{"compound": "in-plane diffusion of the Cl interstitial within the (11-22) twin boundary in WC-type TaN", "method": "RPBE", "remark": "not checked against measurements", "migration barrier along [1-100] [eV]": 2.68, "migration barrier along [11-2-3] [eV]": 0.41}
{"compound": "the reactant complex of the gas-phase ligand exchange WH2(O)F2 + BH3 → WH3(O)F + BH2F", "system": "singlet", "method": "ωB97M-V//ωB97X-D3(BJ)", "remark": "not checked against measurements", "ΔH_298 with respect to the isolated reactants [kJ mol⁻¹]": -80.7}
{"compound": "aqueous-phase Si-C bond scission by acidic hydrolysis (H3O⁺) in the SiF3-CH2Si(OH)3 cluster model of SiC or SiCO", "system": "3 further explicit waters, etchant at 1 mol/L, associative path", "method": "ωB97M-V/C-PCM//B3LYP-D4", "remark": "this method missed its lab check; probably too high, as the hydronium must stay beside the bond", "effective activation Gibbs energy at 25 °C (maximum rise above the lowest preceding minimum, reactants included) [kJ mol⁻¹]": 198.1, "log₁₀(k_TST/s⁻¹) per bond (25 °C, [etchant] = 1 M)": -21.9}
{"compound": "alpha-quartz GeO2", "space_group": "P3121", "system": "F on O's site next to F on O's site, charge +1, spin 1/2, about C1 symmetry, nucleus: Ge with 4 O at 1.73 to 1.74 Å, 3.39 Å from the atom with the most spin", "method": "r²SCAN on HSE06 geometries", "remark": "this charge is never the stable one", "Voronoi atomic spin population ρ [electrons]": 0.018}
{"compound": "HfO2(-111) (monoclinic, hydroxylated, 2.3 terminal OH nm⁻² + 2.3 bridging OH nm⁻²)", "system": "surface O atom (bonded to 3 Hf, and to Ta of the adsorbate; 1.1 Å below the adsorbate-free surface's top heavy atom) beside the adsorbed product of the step O-Ta(NMe2)4* + H2O → O-Ta(NMe2)3(OH)* + HNMe2 (earlier: Ta(NMe2)5 binds at O-H and loses NMe2 as HNMe2), coverage 0.76 per nm²", "method": "r²SCAN on r²SCAN+rVV10 geometries", "remark": "the product may have lower forms", "Bader effective charge of oxygen in the ground state [e]": -1.36, "QTAIM charge of O in the presence of the core hole, including the hole's charge [e]": -0.83}
{"compound": "a-InGaO (In:Ga = 1:2)", "system": "O atom (bonded to 2 In and 1 Ga at 1.91 to 2.15 Å) (the higher in coupling of 2 such), defect-free, quenched sample 3", "method": "HSE06 on r²SCAN geometries", "remark": "such values missed their lab check; a learned potential made the glass", "¹⁷O QCC (C_Q) [MHz]": 4.84}
{"compound": "the reaction cyclo[CCH2CH2CHCHCH2CH2CH]* → cyclo[CCH2CH2CHCHCH2CHCH]* + H* on Rh(100)", "method": "RPBE//rev-vdW-DF2", "remark": "not checked against measurements", "ΔE_rxn (species adsorbed separately) [eV]": -0.45}
{"compound": "In-Ga-Zn oxide (amorphous, 3:2:1 metal atomic ratio)", "system": "O atom (bonded to 2 In and 1 Ga at 1.84 to 2.22 Å), defect-free, quenched sample 6", "method": "r2SCAN meta-GGA", "remark": "such values missed their lab check; a learned potential made the glass", "¹⁷O QCC (C_Q) [MHz]": 5.50, "quadrupole asymmetry parameter η": 0.47}
{"compound": "ordered Hf0.5Zr0.5O2", "space_group": "Pc, no. 7", "system": "Al-Sc pair (Al_Zr–Sc_Hf), polar orthorhombic phase, Hf and Zr in alternate (001) planes, charge -1, spin 1/2, about C1 symmetry, nucleus: Hf with 7 O at 2.02 to 2.28 Å, 3.22 Å from the atom with the most spin", "method": "r²SCAN on HSE06 geometries", "remark": "this charge is never the stable one", "Voronoi atomic spin population ρ [electrons]": -0.003}
{"compound": "β-Si3N4", "space_group": "P63/m", "system": "B on Si's site next to Ge on Si's site, charge 0, spin 1/2, about Cs symmetry, nucleus: N with 1 B at 1.58 Å and 2 Si at 1.73 Å, 2.59 Å from the atom with the most spin, mean of 2 alike", "method": "r²SCAN on HSE06 geometries", "C_Q(¹⁴N) [MHz]": -2.44, "Voronoi atomic spin population ρ [electrons]": 0.033}
{"compound": "HfSiO4", "space_group": "I41/amd", "system": "Al on Si's site next to a vacancy of O, in its lowest form at each charge", "method": "HSE06 hybrid DFT", "remark": "the pair may not be bound; not checked against measurements", "(0/−) defect level above the top of the valence band [eV]": 4.16, "dε(0/-1)/dP, referenced to the VBM [meV/GPa]": -4, "d[E_C − ε(0/-1)]/dP [meV/GPa]": 29}
{"compound": "3.3 HBr nm⁻² on initially bare hexagonal La2O3(0001)", "system": "removal of one surface atom as LaBr3(g), 1.20 nm² cell", "method": "r²SCAN+rVV10", "remark": "not checked against measurements; a rebuilt layer, which a real surface needn't reach; an upper bound", "E_removal (easiest site found, any ligands from the surface) [eV]": 8.41}
{"compound": "(100) germanium with a 2×1 dimer reconstruction and every dimer atom singly H-terminated", "system": "etch step (*Ge)2(*GeH)Ge(CH3) + HCl(g) → (*Ge)2GeCl(CH3) + *GeH2 (HCl breaking the Ge-Ge dimer bond), 1.28 nm² cell", "method": "HSE06-D3(BJ)//r²SCAN+rVV10", "remark": "not checked against measurements", "initial-state adsorption energy E_ad (negative for binding) [eV]": -0.20, "reaction energy ΔE_r (product relative to isolated reactants) [eV]": -0.44}
{"compound": "cubic CoSi2", "space_group": "Fm-3m, no. 225", "system": "diffusion of interstitial Fe", "method": "RPBE on r²SCAN geometries", "remark": "not checked against measurements", "3D migration barrier [eV]": 2.72, "dissolution energy of Fe at the rate-limiting saddle point (reference: bulk iron) [eV]": 2.13}
{"compound": "interstitial H in amorphous In2O3 (in cells of 150 atoms)", "method": "HISS", "remark": "a learned potential made the glass; not checked against measurements; some of its traps are shallow in r2SCAN, and may ionise in a larger cell", "standard deviation across sites of the energy of a hydroxyl next to two trapped electrons relative to the hydride in charge state -1 [eV]": 0.60}
{"compound": "amorphous Al2O3 film on amorphous In3GaZn2O8", "system": "Ti on In's site with added H (charge +2; 1.9 Å into the amorphous In3GaZn2O8 from the interface; nearest its centre are O at 1.9 Å, H at 2.0 Å and Ti at 2.0 Å) in a stack", "method": "PBEsol on HSE06 geometries", "remark": "atoms' shifts narrowly missed their lab check; one small model of the interface", "initial-state Ga 2p binding energy shift due to the defect, for a single atom 4.5 Å from the defect centre [eV]": 0.46, "initial-state O 1s binding energy shift due to the defect, for a single atom 4.6 Å from the defect centre [eV]": 0.39, "initial-state Zn 2p binding energy shift due to the defect, for a single atom 4.7 Å from the defect centre [eV]": 0.68, "initial-state In 3d binding energy shift due to the defect, for a single atom 4.7 Å from the defect centre [eV]": 0.72, "initial-state O 1s binding energy shift due to the defect, for a single atom 4.7 Å from the defect centre [eV]": 0.38}